| Compound | Case | Theory | Remark | Result |
|---|---|---|---|---|
| In0.5Ga0.5As(110) (clean surface) | etch step HCl(g) → Cl (on 1 In) + H (on 1 As) (HCl splitting its H-Cl bond, starting over In and As), in-plane cell area of 1.46 nm² | r2SCAN+rVV10 | the alloy is an ordered stand-in; charges from the smooth valence density | sum of the Bader charges of the atoms from the gas phase (products adsorbed) -0.82 e |
| α-quartz SiO2(10-10) with 7.6 vicinal silanols per nm² | etch step (*O)3SiF + HF(g) → (*O)2SiF2 + *OH (HF breaking the Si-O back bond, with a neighbouring group of the surface as the proton's relay), 1.31 nm² cell | r2SCAN+rVV10 | charges from the smooth valence density | net Bader charge on the atoms originating from the gas at the transition state -0.12 e; sum of the Bader charges of the atoms from the gas phase (products adsorbed) -0.15 e |
| bare m-HfO2(-111) | reaction BCl3 → BCl2* + Cl* (dissociative adsorption), simulation cell of area 1.31 nm² | r2SCAN+rVV10 | charges from the smooth valence density | net Bader charge on the gas-derived atoms at the transition state 0.08 e; summed Bader charge of the atoms from the gas phase in the adsorbed-product state 0.11 e |
| monolayer MoS2 with one in 16 top-layer S atoms missing | etch step PF3(g) → F (on 2 Mo) + PF2 (near the surface, with no covalent bond to it) (PF3 breaking its P-F bond), in-plane cell area of 1.40 nm² | r2SCAN+rVV10 | charges from the smooth valence density | net Bader charge on the atoms originating from the gas at the transition state -0.38 e; sum of the Bader charges of the atoms from the gas phase (products adsorbed) -0.69 e |